First-principles data

When substitutional Al on the Si site neighboring interstitial C in 4H-SiC (4H polytype, charge 0, spin 1/2, on the quasi-cubic site of Si, about Cs symmetry, nucleus: C with 1 C at 1.28 Å, 2 Si at 1.80 to 1.98 Å and 1 Al at 2.17 Å, part of the defect and with the most spin, mean of 2 alike) is calculated with PBEsol on HSE06 geometries, the ¹³C isotropic hyperfine parameter a_iso is 78.2 MHz, the dipolar ¹³C hyperfine coupling constant T (A∥ = a_iso + 2T) is 24.7 MHz and the net spin within the atom's Voronoi cell is 0.260 electrons.